Relaxed structures from a DFT study of these cases:
- the reaction Pd(CH3CN)* + CH3CN(g) → Pd(CH3CN)2* at a top Pd atom (originally bonded to 4 Cl) on α-PdCl2(110)
- the reaction Pd(CH3CN)2* + 2 Cl* → Pd vacancy + PdCl2(CH3CN)2(g) at a top Pd atom (originally bonded to 4 Cl) on α-PdCl2(110)
- the reaction Pd* + 2 Cl* → Pd vacancy + PdCl2(g) at a top Pd atom (originally bonded to 4 Cl) on α-PdCl2(110)
- the reaction Pd* + 2 Cl* + 2 CH3CN(g) → Pd vacancy + PdCl2(CH3CN)2(g) at a top Pd atom (originally bonded to 4 Cl) on α-PdCl2(110)
- the vacancy left by removing a top Pd atom (originally bonded to 4 Cl) and 2 Cl on α-PdCl2(110)
- the etch reaction PdCl2(s) + 2 CH3CN(g) → PdCl2(CH3CN)2(g) of bulk PdCl2 (Pnnm)
- a top Pd atom (originally bonded to 4 Cl) carrying 1 CH3CN on α-PdCl2(110)
- a top Pd atom (originally bonded to 4 Cl) carrying 2 CH3CN on α-PdCl2(110)

They can include metastable forms and reference structures, such as a clean host or a free molecule. Learned potentials proposed many of the starting structures, and made any amorphous part.

A slab (4 C, 48 Cl, 6 H, 2 N and 24 Pd atoms), relaxed in r2SCAN+rVV10 with the first 20 atoms held:
84
Lattice="13.2985 0 0 6.4494 11.6299 0 0 0 30" pbc="T T F"
Cl 9.604 1.729 6
Cl 7.892 4.637 6
Cl 6.179 7.544 6
Cl 17.766 10.452 6
Cl 6.134 1.641 6.928
Cl 4.422 4.548 6.93
Cl 16.008 7.456 6.928
Cl 14.296 10.364 6.93
Pd 11.44 0.853 7.105
Pd 3.921 2.296 7.088
Pd 9.727 3.76 7.105
Pd 15.507 5.203 7.088
Pd 8.015 6.668 7.105
Pd 13.795 8.111 7.088
Pd 6.303 9.575 7.104
Pd 12.083 11.018 7.088
Cl 3.413 0.039 7.16
Cl 1.701 2.946 7.162
Cl 13.287 5.854 7.16
Cl 11.575 8.761 7.162
Cl 11.601 2.901 8.155
Cl 9.879 5.811 8.163
Cl 8.166 8.712 8.171
Cl 6.459 11.627 8.162
Cl 8.559 1.113 9.494
Cl 6.834 3.999 9.503
Cl 5.094 6.922 9.515
Cl 16.718 9.825 9.498
Cl 14.957 6.844 10.289
Cl 5.089 1.019 10.38
Cl 3.391 3.939 10.539
Cl 13.259 9.752 10.547
Pd 10.415 0.245 10.571
Pd 2.881 1.684 10.616
Pd 8.696 3.15 10.587
Pd 14.466 4.598 10.582
Cl 12.246 5.237 10.571
Pd 6.958 6.043 10.584
Pd 12.754 7.491 10.592
Pd 5.262 8.958 10.596
Pd 11.041 10.399 10.621
Cl 8.823 11.056 10.7
Cl 13.981 2.353 10.874
Cl 10.55 8.153 10.884
Cl 10.562 2.278 11.655
Cl 8.796 5.19 11.682
Cl 7.097 8.071 11.698
Cl 18.72 11.012 11.668
Cl 7.52 0.464 12.917
Cl 5.772 3.337 12.922
Cl 15.655 9.193 12.922
Cl 3.992 6.248 12.962
Cl 13.885 6.165 13.64
Cl 4.235 0.237 13.925
Pd 7.624 2.49 14.007
Cl 11.071 4.574 13.985
Pd 5.84 5.366 14.029
Pd 17.491 8.303 13.988
Pd 15.811 11.226 13.995
Pd 11.741 6.731 14.101
Pd 2.048 0.925 14.151
Cl 2.619 3.163 14.181
Cl 7.904 10.327 14.231
Cl 12.335 8.996 14.339
Pd 10.125 9.64 14.26
Cl 13.193 1.687 14.504
Cl 9.561 7.437 14.623
Cl 9.456 1.615 15.145
Cl 17.625 10.324 15.131
Cl 7.623 4.479 15.197
Cl 5.927 7.362 15.21
Pd 14.147 3.468 15.601
H 15.064 8.078 15.844
N 14.997 5.055 16.434
C 15.227 6.17 16.58
C 15.476 7.577 16.726
N 12.56 3.703 16.751
H 9.939 5.343 16.796
H 16.549 7.771 16.778
C 11.517 4.057 17.074
H 9.489 3.72 17.35
C 10.217 4.524 17.465
H 14.986 7.957 17.623
H 10.23 4.869 18.499

A slab (4 C, 48 Cl, 6 H, 2 N and 24 Pd atoms), relaxed in r2SCAN+rVV10 with the first 20 atoms held:
84
Lattice="13.2985 0 0 6.4494 11.6299 0 0 0 30" pbc="T T F"
Cl 9.604 1.729 6
Cl 7.892 4.637 6
Cl 6.179 7.544 6
Cl 17.766 10.452 6
Cl 6.134 1.641 6.928
Cl 4.422 4.548 6.93
Cl 16.008 7.456 6.928
Cl 14.296 10.364 6.93
Pd 11.44 0.853 7.105
Pd 3.921 2.296 7.088
Pd 9.727 3.76 7.105
Pd 15.507 5.203 7.088
Pd 8.015 6.668 7.105
Pd 13.795 8.111 7.088
Pd 6.303 9.575 7.104
Pd 12.083 11.018 7.088
Cl 3.413 0.039 7.16
Cl 1.701 2.946 7.162
Cl 13.287 5.854 7.16
Cl 11.575 8.761 7.162
Cl 11.589 2.898 8.169
Cl 9.89 5.814 8.151
Cl 8.157 8.709 8.18
Cl 6.464 11.627 8.155
Cl 8.524 1.088 9.532
Cl 6.864 4.033 9.47
Cl 16.74 9.835 9.478
Cl 5.089 6.897 9.569
Cl 5.101 1.032 10.438
Cl 3.398 3.938 10.418
Cl 14.977 6.856 10.391
Cl 13.263 9.756 10.444
Pd 10.403 0.236 10.583
Pd 2.884 1.689 10.586
Pd 8.693 3.146 10.578
Pd 14.483 4.6 10.578
Pd 6.974 6.048 10.607
Pd 12.762 7.499 10.577
Pd 5.258 8.954 10.612
Pd 11.046 10.408 10.582
Cl 13.97 2.349 10.724
Cl 12.264 5.243 10.698
Cl 10.543 8.154 10.737
Cl 8.83 11.059 10.731
Cl 8.869 5.199 11.637
Cl 18.728 11.021 11.649
Cl 10.514 2.261 11.699
Cl 7.066 8.06 11.752
Cl 5.85 3.408 12.886
Cl 15.699 9.251 12.9
Cl 7.448 0.455 13.021
Cl 3.951 6.226 13.064
Cl 13.932 6.388 13.824
Cl 4.002 0.383 13.948
Cl 2.461 3.23 13.891
Pd 1.783 1.078 14.039
Pd 11.725 6.831 14.033
Cl 12.174 9.112 13.954
Pd 7.614 2.509 14.06
Pd 5.846 5.385 14.081
Pd 17.426 8.286 14.091
Pd 9.954 9.756 14.104
Pd 15.769 11.232 14.069
Cl 12.874 1.741 14.264
Cl 11.252 4.574 14.252
Cl 9.481 7.498 14.34
Cl 7.742 10.418 14.322
Cl 7.723 4.546 15.157
Cl 17.582 10.324 15.19
Cl 9.338 1.57 15.307
Cl 5.829 7.329 15.342
Pd 12.856 3.617 15.6
H 14.006 8.126 16.411
H 3.748 1.506 16.468
N 14.24 2.765 16.744
N 12.881 5.271 16.708
C 13.05 6.385 16.932
H 12.357 8.338 17.018
C 1.933 2.277 17.056
C 13.286 7.785 17.16
C 3.192 1.671 17.396
H 3.025 0.712 17.886
H 3.761 2.328 18.053
H 13.675 7.954 18.164

A slab (4 C, 48 Cl, 6 H, 2 N and 24 Pd atoms), relaxed in r2SCAN+rVV10 with the first 20 atoms held:
84
Lattice="13.2985 0 0 6.4494 11.6299 0 0 0 30" pbc="T T F"
Cl 9.604 1.729 6
Cl 7.892 4.637 6
Cl 6.179 7.544 6
Cl 17.766 10.452 6
Cl 6.134 1.641 6.928
Cl 4.422 4.548 6.93
Cl 16.008 7.456 6.928
Cl 14.296 10.364 6.93
Pd 11.44 0.853 7.105
Pd 3.921 2.296 7.088
Pd 9.727 3.76 7.105
Pd 15.507 5.203 7.088
Pd 8.015 6.668 7.105
Pd 13.795 8.111 7.088
Pd 6.303 9.575 7.104
Pd 12.083 11.018 7.088
Cl 3.413 0.039 7.16
Cl 1.701 2.946 7.162
Cl 13.287 5.854 7.16
Cl 11.575 8.761 7.162
Cl 11.59 2.898 8.168
Cl 9.89 5.815 8.152
Cl 8.156 8.708 8.182
Cl 6.465 11.628 8.154
Cl 8.528 1.095 9.531
Cl 6.866 4.039 9.473
Cl 16.745 9.842 9.476
Cl 5.088 6.901 9.576
Cl 5.1 1.037 10.44
Cl 3.397 3.943 10.418
Cl 14.976 6.861 10.378
Cl 13.263 9.762 10.445
Pd 10.407 0.243 10.582
Pd 2.884 1.694 10.588
Pd 8.695 3.152 10.581
Pd 14.481 4.605 10.573
Pd 6.973 6.053 10.613
Pd 12.761 7.504 10.573
Pd 5.26 8.959 10.616
Pd 11.046 10.413 10.585
Cl 13.97 2.354 10.726
Cl 12.262 5.248 10.687
Cl 10.542 8.159 10.742
Cl 8.83 11.064 10.735
Cl 8.87 5.204 11.643
Cl 18.733 11.028 11.648
Cl 10.518 2.267 11.699
Cl 7.063 8.062 11.763
Cl 5.847 3.424 12.886
Cl 15.701 9.264 12.894
Cl 7.45 0.47 13.014
Cl 3.942 6.235 13.071
Cl 13.925 6.399 13.786
Cl 2.452 3.239 13.893
Cl 3.996 0.394 13.958
Pd 1.777 1.085 14.05
Pd 11.721 6.843 14.034
Cl 12.17 9.125 13.956
Pd 7.611 2.522 14.06
Pd 5.835 5.394 14.09
Pd 17.42 8.296 14.095
Pd 9.95 9.766 14.114
Pd 15.767 11.245 14.066
Cl 12.866 1.745 14.278
Cl 11.255 4.586 14.267
Cl 7.737 10.425 14.335
Cl 9.48 7.509 14.359
Cl 7.71 4.553 15.166
Cl 17.58 10.336 15.188
Cl 9.335 1.582 15.305
Cl 5.8 7.329 15.368
Pd 12.87 3.63 15.602
H 14.097 8.109 16.231
H 3.782 1.574 16.496
N 14.248 2.773 16.749
N 12.942 5.295 16.696
C 13.181 6.401 16.898
C 1.941 2.291 17.07
C 13.509 7.786 17.095
H 12.596 8.382 17.135
C 3.202 1.695 17.417
H 3.042 0.716 17.87
H 14.086 7.918 18.011
H 3.746 2.339 18.109

A molecule (4 C, 2 Cl, 6 H, 2 N and 1 Pd atoms), relaxed in r2SCAN+rVV10:
15
pbc="F F F"
Pd 0.011 -0.007 0
Cl -0.674 1.706 -1.369
Cl 0.695 -1.721 1.369
N 0.869 1.278 1.175
C 1.37 2.042 1.867
C 1.997 3.003 2.737
H 1.793 2.75 3.777
H 1.608 3.999 2.526
H 3.075 3 2.575
N -0.85 -1.29 -1.175
C -1.363 -2.046 -1.867
C -2.009 -2.996 -2.736
H -1.395 -3.165 -3.621
H -2.148 -3.942 -2.212
H -2.981 -2.611 -3.046
